DFT results

[MACE-MPA-0 (machine-learned potential)] Na6Bi2SC4O16 (space group Fd-3): E_f = -1.69 eV/atom